{"compound": "Sc₂BiO₂", "space_group": "I4/mmm", "system": "phosphorus incorporated on the bismuth sublattice, 1/5 substitution", "method": "HSE06", "DOS near E_F (about ±0.4 eV) [states/eV per atom]": 0.112}
{"compound": "Nb₄CoP", "space_group": "P4/mcc", "method": "r²SCAN", "DOS near E_F (about ±0.4 eV) [states/eV per atom]": 0.819}
{"compound": "BeMgGe₂N₄", "space_group": "Ama2", "method": "HSE06", "volume [Å³/atom]": 10}
{"compound": "YZnRhGe₂", "space_group": "I4̄m2", "method": "r²SCAN", "volume [Å³/atom]": 18}